Calculated properties

We ran r²SCAN on Y(SeO4)Cl (#12) and found that its distance between the nearest selenium and oxygen atoms is 1.61 Å, its distance between the nearest yttrium and oxygen atoms is 2.31 Å and its distance between the nearest yttrium and chlorine atoms is 2.68 Å. When CePuBr5 (#11) is calculated with HSE06, the calculated bandgap is 0.59 eV. We ran r²SCAN on YTi2Si2 (#139) and found that its V/N is 18.5 Å^3/atom. We ran r2SCAN+U+rVV10 on LiTl3Mn2Br9 (#164) and found that its total magnetic moment per atom is 0.60 μ_B/atom.